Calculated properties

formula & space group & case & functional & result \\
\hline
ScHf4NbSi4 & P4/m & (310) surface & DFT-r2SCAN & surface energy 2.12 J/m² \\
palladosilicide (Pd$_2$Si) & - & - & DFT-r2SCAN & bulk modulus 192 GPa \\
gamma-CuI & F-43m & - & AFQMC on cohesion (against r2SCAN) & correction by AFQMC to the cohesive energy 0.10 eV per atom \\
lead platinum oxide (Pb$_2$PtO$_4$) & Pbam, orthorhombic & - & r2SCAN+rVV10 & bulk modulus 51 GPa \\